Calculated properties

Zr2PN (P4/mmm)
functional: PET-OMAD-S (machine-learned potential)
volume: 15.0 Å³ per atom

Ni2Ta (Cmmm)
functional: PBEsol
formation energy: -0.17 eV per atom

AlGa4BN6 (R3), uniaxial strain ∥ [0001]: +2%, transverse dimensions constant
functional: r2SCAN
theoretical band gap: 2.97 eV

AlInAg2Te4 (I-4)
functional: r2SCAN
mean electron effective mass: 0.11 electron masses

Au5Ti (Cmmm), pressurized to 20 GPa
functional: HSE06
theoretical band gap: 0.00 eV

YK2O6I (Fm-3m)
functional: HSE06
theoretical band gap: 4.02 eV

AlFe2 (I4/mmm)
functional: PBEsol
net magnetic moment: 1.19 μB per atom

SnCdP2 (I-42d), at the lattice parameters of ZnSnP2
functional: LAK
theoretical band gap: 1.96 eV
expt.: unstrained SnCdP2 (chalcopyrite, I-42d): band gap 1.17 eV (direct, lowest interband transition A)